crystal; space group; system; method; remark; result
beta-Si3N4; P63/m; P-for-Si substitution (P_Si), charge -2, spin 1/2, about C1 symmetry, nucleus: N with 3 Si at 1.72 to 1.75 Å, 3.04 Å from the atom with the most spin; r²SCAN on HSE06 geometries; this charge is never the stable one; "C_Q(¹⁴N) -2.45 MHz; spin-up minus spin-down electron count in the atom's Voronoi cell 0.043 electrons"
wurtzite GaN; P63mc; Ni-for-Ga substitution (Ni_Ga), charge 0, spin 3/2, about C3v symmetry, nucleus: N with 4 Ga at 1.95 to 1.96 Å, 4.9 Å from the atom with the most spin, mean of 6 alike; r²SCAN on HSE06 geometries; -; "C_Q(¹⁴N) -0.07 MHz; spin-up minus spin-down electron count in the atom's Voronoi cell 0.014 electrons"
wurtzite AlN; P63mc; Al on the N site (Al_N), charge -1, spin 1/2, about Cs symmetry, nucleus: N with 4 Al at 1.86 to 1.91 Å, 3.15 Å from the atom with the most spin, mean of 2 alike; hybrid DFT (HSE06); the sign means little, as η is near 1; "C_Q(¹⁴N) 0.41 MHz; η 0.96"